DFT results

| Formula | Space group | Case | Method | Remark | Result |
|---|---|---|---|---|---|
| CaAu10Cu2 | P-1 | neutral Cu-on-Au antisite (10-fold site), 26-atom cell | LDA | - | density of states within about 0.4 eV of the Fermi level 0.278 states/eV per atom |
| La12AgAl3 | P4/mmm | - | r2SCAN | - | density of states within about 0.4 eV of the Fermi level 1.184 states/eV per atom |
| Ba2Ga4Pd3Sn | C222, #21 | La dopant on a Ba site, 1 in 6 | OFR2 | - | density of states within about 0.4 eV of the Fermi level 0.535 states/eV per atom |
| AgNi2Te3 | P-3m1, #164 | S dopant on a Te site, 1 in 18 | LDA | doubtful: it includes the strain energy of another functional's geometry | substitution energy -0.7 eV |
| Ag4Cu | P4/nmm | - | MEAM (force field) | - | volume 16 Å³/atom |
| K2OsO2Cl4 | I4/mmm | Br substituting for Cl, 1 in 16 | PBEsol | - | substitution energy 0.3 eV |
| Ni2PtRuSi8 | P-1, #2 | neutral missing Ni atom, 36-atom cell | MS1 | - | density of states within about 0.4 eV of the Fermi level 0.265 states/eV per atom |
| BaMoNiO6Sr | F-43m, #216 | Al dopant on a Ni site, 1 in 4 | PBEsol | doubtful: the moment doesn't fit the electron count, so bands are partly filled on this k-mesh | net spin moment of the cell 5.65 μB; largest spin moment on one atom 1.454 μB |
| GeO8Sn2Zn2(100) surface | C2/m, #12 | 15.6 Å film | PBEsol | - | computed smallest direct gap 1.779 eV |
| AlSr | Cmcm, #63 | neutral missing Sr atom, 32-atom cell, Al-rich | HSE06 | doubtful: it includes the strain energy of another functional's geometry | defect formation energy 0.6 eV |
| Ba2Mg3O6Sr | C2, #5 | - | HSEsol | doubtful | hole mass (harmonic mean over directions) 3.093 m_e |
| F5H2K2MnO | P2_1/m, #11 | neutral missing F atom (next to 1 H and 1 Mn), 44-atom cell | HSE06 | not the ground state | net spin moment of the cell 17 μB; largest spin moment on one atom 4.106 μB |
| CuNpOP | P4/nmm, #129 | neutral Cu-on-P antisite defect, 32-atom cell | r2SCAN | - | density of states within about 0.4 eV of the Fermi level 0.440 states/eV per atom; spin polarisation near the Fermi level 84.29 %; net spin moment of the cell 26 μB; largest spin moment on one atom 3.446 μB |
| Sc5CN4 | I4/m | - | MACE-MPA-0 (machine-learned potential) | - | volume 12 Å³/atom |
| MoNb2Si2 | P4/mbm, #127 | neutral Nb-on-Mo antisite defect, 30-atom cell | r2SCAN | - | density of states within about 0.4 eV of the Fermi level 0.570 states/eV per atom |
| La2RhPt3Si4 | C222 | Ca substituting for La, 1 in 6 | r2SCAN | - | density of states within about 0.4 eV of the Fermi level 0.469 states/eV per atom |